DFT results

cesium selenide (Cs2Se) [Fdd2, #43] by r²SCAN → formation energy -1.21 eV/atom
Al1 Mo1 [Cmme, #67] by PET-OMat-S (machine-learned potential) → formation energy -0.01 eV/atom
Mo1 Re1 S3 Se1 [P3m1, #156] by PBE+D3(BJ) → formation energy -0.64 eV/atom
Na4Au2CSe [Amm2] by GGA-PBEsol → formation energy -0.08 eV/atom
Cu5 Ir1 [R-3m, #166] by r2SCAN+rVV10 (remark: doubtful: it includes the strain energy of another functional's geometry) → formation energy 0.41 eV/atom
Al1 Ga1 In2 O6 [Cm, #8] by SevenNet-l3i5+D3(BJ) (machine-learned potential) → formation energy -1.97 eV/atom
Al2 N7 P1 Sb6 [Cm, #8] by GGA-PBE → formation energy 0.23 eV/atom
MnPtGa [F-43m] by PET-OMat-S (machine-learned potential) (remark: not the ground state) → formation energy -0.33 eV/atom
Zr3TiO8 [Amm2] by SevenNet-l3i5 (machine-learned potential) → formation energy -3.18 eV/atom
Ge2 Hf1 O8 Zr1 [I-4m2, #119] by MACE-MPA-0 (machine-learned potential) → formation energy -2.71 eV/atom
stishovite (SiO2) [P42/mnm] by GGA-PBE (remark: doubtful: it includes the strain energy of another functional's geometry) → formation energy -2.60 eV/atom [lab value: formation enthalpy -874.4 kJ/mol (stishovite, 298 K)]
ordered Ga0.5Al0.5P [R3m, #160] by PET-OMAD-S (machine-learned potential) → formation energy -0.48 eV/atom
Ir1 Si1 Zr1 [Pnma, #62] by GGA-PBEsol → formation energy -1.18 eV/atom
La3ScN [Pm-3m] by r²SCAN (remark: doubtful: it includes the strain energy of another functional's geometry) → formation energy -0.59 eV/atom
Hf1 O8 Ti2 Zr1 [P422, #89] by GGA-PBE → formation energy -3.24 eV/atom
Ta3Si5 [P4/mmm] by PET-OMAD-S (machine-learned potential) → formation energy -0.05 eV/atom
Cd1 I2 Mg3 N2 [Cmm2, #35] by GGA-PBEsol → formation energy -0.58 eV/atom
B2 iron monosilicide by GGA-PBE (remark: doubtful: it includes the strain energy of another functional's geometry) → formation energy -0.42 eV/atom [lab value: FeSi (P213): formation enthalpy -18.38 kcal/mol (298 K)]
KLiMn2O4 [Pmm2] by GGA-PBE (remark: doubtful: it includes the strain energy of another functional's geometry) → formation energy -1.77 eV/atom
YRe2SiC [Cmcm] by GGA-PBE (remark: doubtful: it includes the strain energy of another functional's geometry) → formation energy -0.48 eV/atom
beta-Ge3N4 [P63/m], started as P63 by revTPSS (remark: doubtful: it includes the strain energy of another functional's geometry) → formation energy 0.00 eV/atom [lab value: Ge3N4 (phase not stated): formation enthalpy -65.3 kJ/mol (298 K)]
GeSi2O6 [C2] by GGA-PBE → formation energy -2.39 eV/atom
HfTi3O8 [P2/c], P2/c order with 50% unlike pairs by r²SCAN (remark: doubtful: it includes the strain energy of another functional's geometry) → formation energy -3.49 eV/atom
Mo2 Se6 W1 [P3m1, #156] by GGA-PBE (remark: doubtful: it includes the strain energy of another functional's geometry) → formation energy -0.61 eV/atom
F9 Fe1 Ni2 [P-3m1, #164] by PBE+U → formation energy -2.14 eV/atom
ordered InSe0.5S0.5 [P3m1, #156], P3m1 configuration, 33% heteroatomic pairs by PET-OMat-S+D3(BJ) (machine-learned potential) → formation energy -0.54 eV/atom
Al1 Fe1 Ni3 Pd3 [P-4m2, #115] by AM05 (remark: doubtful: it includes the strain energy of another functional's geometry) → formation energy -0.25 eV/atom
ordered W0.5Mo0.5Te2, nanosheet by SevenNet-0 (machine-learned potential) → formation energy -0.28 eV/atom
In4 Pb1 Si1 [R3m, #160] by MACE-MPA-0 (machine-learned potential) → formation energy 0.18 eV/atom
Nb3 Si3 W2 [P6_3/mcm, #193] by GGA-PBEsol → formation energy -0.49 eV/atom
In1 O7 Sc1 Zn4 [P6_3/mmc, #194] by SevenNet-0 (machine-learned potential) → formation energy -1.86 eV/atom
Au3 Pd3 Sn2 [R-3m, #166] by AM05 (remark: doubtful: it includes the strain energy of another functional's geometry) → formation energy -0.26 eV/atom